compound	space group	method	net magnetic moment μ [μ_B/atom]
WO3	P6mm	r2SCAN	0.00
NaTl2F4	C2/m	r²SCAN+rVV10	0.00
Th2Co2Bi	Pmmn	r²SCAN+rVV10	0.00
ThZnPN	R-3m	r²SCAN+rVV10	0.00
PtSeS	P6₃mc, no. 186	r²SCAN+D4	0.00
Tl₂WSe₄	C222, no. 21	vdW-DF-cx	0.00
Nb₅Ge₃B	P6₃/mcm, no. 193	r2SCAN	0.00
K2CdI2F2	I4/mmm	rev-vdW-DF2	0.00
ThNCl	P4/nmm, no. 129	r2SCAN	0.00
calcium ferrite-type NaScHfO₄	-	r2SCAN	0.00
Rb₄K₄I₇Br	P4̄3m, no. 215	r²SCAN+rVV10	0.00
Sr₃InRhO₆	R3̄c, no. 167	r2SCAN	0.00
Li₄Si₂S₃	P3̄m1, no. 164	r2SCAN	0.00
Sc₃Cu₄Si₄	Immm, no. 71	r2SCAN	0.00
Cu2ZnGeO4	Pc	r2SCAN	0.00
Pd6Ge2P	Pnma	r2SCAN	0.00